orthorhombic lutetium iron silicide LuFeSi (Pnma, #62) was studied in r2SCAN+SOC, where its electronic DOS in a window of about ±0.4 eV centered on the Fermi energy equals 0.923 states/eV per atom.

tetragonal strontium scandium carbide Sr4Sc2C (I4_1/amd, #141) was studied in r2SCAN meta-GGA (remark: doubtful: a missing or small moment may come from starting with too little spin, or none), where its electronic DOS in a window of about ±0.4 eV centered on the Fermi energy equals 1.892 states/eV per atom.

Within DFT (PBEsol), orthorhombic SrAu2ZnSn intermetallic (F222, #22) (atomic ordering with F222 symmetry) is found to have an electronic DOS in a window of about ±0.4 eV centered on the Fermi energy of 0.440 states/eV per atom and an energy difference ΔE with respect to the I-4m2 ordered configuration of 3.529 meV per atom.

tetragonal nickel zinc phosphide Ni9ZnP2 (P4/mmm, #123) was studied in r2SCAN meta-GGA, where its electronic DOS in a window of about ±0.4 eV centered on the Fermi energy equals 0.768 states/eV per atom, its GH equals 85.42 GPa, its Young's modulus (Voigt–Reuss–Hill average) equals 226.5 GPa, its C11 equals 301.4 GPa, its C12 equals 176.8 GPa and its C13 equals 174.1 GPa.

monoclinic calcium silver gold phosphide Ca2Ag7AuP4 (Pm, #6) ((001) in-plane biaxial strain of +2.4%) was studied in HSE06 hybrid DFT, where its electronic DOS in a window of about ±0.4 eV centered on the Fermi energy equals 0.103 states/eV per atom.

Within DFT (PBEsol), triclinic Pd3PtSe6Te2 (P1, #1) is found to have an electronic DOS in a window of about ±0.4 eV centered on the Fermi energy of 0.411 states/eV per atom.

Within r2SCAN+SOC, tetragonal zirconium vanadium tungsten nitride ZrV2WN2 (P4mm, #99) is found to have an electronic DOS in a window of about ±0.4 eV centered on the Fermi energy of 0.505 states/eV per atom.

Within DFT (PBEsol), rhombohedral Au8In3Sn intermetallic (R3m, #160) is found to have an electronic DOS in a window of about ±0.4 eV centered on the Fermi energy of 0.417 states/eV per atom.

Within HISS, monoclinic Au8Zn2Al intermetallic (C2/m, #12) ((100) in-plane biaxial strain of -3%) is found to have an electronic DOS in a window of about ±0.4 eV centered on the Fermi energy of 0.218 states/eV per atom.

IrCo3Ni (Imm2) was studied in HSE06 hybrid DFT, where its electronic DOS in a window of about ±0.4 eV centered on the Fermi energy equals 0.409 states/eV per atom and its maximum atom-resolved spin moment equals 2.152 μB.

orthorhombic Al3B5PSb7 (Pmm2, #25) (uniaxial strain ∥ [100]: -2.4%) was studied in DFT (PBEsol), where its electronic DOS in a window of about ±0.4 eV centered on the Fermi energy equals 0.128 states/eV per atom, its strain energy per atom equals 3.726 meV per atom and its tension-positive uniaxial stress equals -2.403 GPa.

orthorhombic indium gold aluminum phosphide InAu2Al2P5 (C222_1, #20) was studied in vdW-DF-C09, where its electronic DOS in a window of about ±0.4 eV centered on the Fermi energy equals 0.397 states/eV per atom.

Within r2SCAN+SOC, MnRh2Ga4 (P4/mmm) is found to have an electronic DOS in a window of about ±0.4 eV centered on the Fermi energy of 0.398 states/eV per atom, a maximum atom-resolved spin moment of 3.491 μB and a highest atom-resolved orbital moment mL in absolute value of 0.015 μB.

Within rVV10, triclinic C6H12AgN2O8 (P-1, #2) ((001) in-plane biaxial strain of +2.4%) is found to have an electronic DOS in a window of about ±0.4 eV centered on the Fermi energy of 0.097 states/eV per atom, a strain energy per atom of 0.965 meV per atom and a ⟨σ∥⟩ (tension positive) of 0.700 GPa.

tetragonal NbMn3Pd12 intermetallic (P4/mmm, #123) was studied in r2SCAN meta-GGA, where its electronic DOS in a window of about ±0.4 eV centered on the Fermi energy equals 0.626 states/eV per atom, its spin polarisation near the Fermi level equals -9.21 % and its maximum atom-resolved spin moment equals 4.182 μB.

Within rev-vdW-DF2, trigonal AsGa2In4N5 (P3m1, #156) is found to have an electronic DOS in a window of about ±0.4 eV centered on the Fermi energy of 0.207 states/eV per atom.

Cr4MoN3 (P63/mmc) was studied in r2SCAN meta-GGA (remark: not the ground state; doubtful), where its electronic DOS in a window of about ±0.4 eV centered on the Fermi energy equals 0.589 states/eV per atom, its spin polarisation near the Fermi level equals 25.76 % and its maximum atom-resolved spin moment equals 2.812 μB.

trigonal Re2S5Te3W2 (P3m1, #156) ((0001) in-plane biaxial strain of -2%) was studied in SCAN+rVV10, where its electronic DOS in a window of about ±0.4 eV centered on the Fermi energy equals 0.309 states/eV per atom, its strain energy per atom equals 12.21 meV per atom and its ⟨σ∥⟩ (tension positive) equals -4.974 GPa.

orthorhombic indium antimonide InSb (Cmcm, #63) ((010) in-plane biaxial strain of -0.5%) was studied in DFT (PBEsol), where its electronic DOS in a window of about ±0.4 eV centered on the Fermi energy equals 0.378 states/eV per atom, its strain energy per atom equals 0.510 meV per atom and its ⟨σ∥⟩ (tension positive) equals -0.505 GPa.

Within DFT-LDA, trigonal Pt3S4Se6Ti2 (P3m1, #156) (8 GPa) is found to have an electronic DOS in a window of about ±0.4 eV centered on the Fermi energy of 0.399 states/eV per atom.

Within r2SCAN meta-GGA, orthorhombic hafnium cobalt silicide HfCoSi (Pnma, #62) is found to have an electronic DOS in a window of about ±0.4 eV centered on the Fermi energy of 0.639 states/eV per atom.

tetragonal chromium silver telluride CrAg3Te4 (P-42m, #111) was studied in r2SCAN meta-GGA, where its electronic DOS in a window of about ±0.4 eV centered on the Fermi energy equals 0.562 states/eV per atom, its spin polarisation near the Fermi level equals 24.85 %, its maximum atom-resolved spin moment equals 2.786 μB and its energy difference ΔE with respect to the P-43m ordered configuration equals 0.502 meV per atom.

Within HSE12s, orthorhombic Fe3Rh2PdNi6 intermetallic (Pmm2, #25) (remark: doubtful: the cell isn't fully relaxed) is found to have an electronic DOS in a window of about ±0.4 eV centered on the Fermi energy of 0.359 states/eV per atom, a spin polarisation near the Fermi level of -41.90 % and a maximum atom-resolved spin moment of 3.844 μB.

orthorhombic LaPdZn intermetallic (Pnma, #62) (uniaxially strained by +2% along [001], zero transverse strain) was studied in r2SCAN meta-GGA, where its electronic DOS in a window of about ±0.4 eV centered on the Fermi energy equals 0.628 states/eV per atom, its strain energy per atom equals 2.647 meV per atom and its tension-positive uniaxial stress equals 1.986 GPa.